Computed values

| Compound | Space group | Theory | E_form [eV atom⁻¹] |
|---|---|---|---|
| CdSrCa3O5 | Cm | DFT-PBEsol | -2.62 |
| cesium lead arsenide (CsPbAs) | R3m | r2SCAN+rVV10 | -0.49 |
| magnesium aluminum selenide (MgAl2Se4) | I-42m | TM | -0.95 |
| Ru-Ir-Rh-Co compound Ru2IrRhCo | C2/c | DFT-PBEsol | 0.06 |